First-principles data

1. initially clean amorphous InGaZnO4 after adsorption of 1.7 HCl/nm², 1.16 nm² cell: r2SCAN+rVV10 (remark: a rebuilt layer, which a real surface needn't reach; from a provisional projection; one patch of a glass that a learned potential made) mean ICOHP of the intact back bonds to Ga, In before the modification (surface O bonded to 1 H of the added atoms) -6.54 eV, mean ICOHP of the intact back bonds to Ga, In after the modification (surface O bonded to 1 H of the added atoms) -5.48 eV